Calculations on a (100)-oriented orthorhombic FH4K5 surface (space group Immm) (3.9 Å slab) with PBEsol yield an electron affinity of 0.87 eV.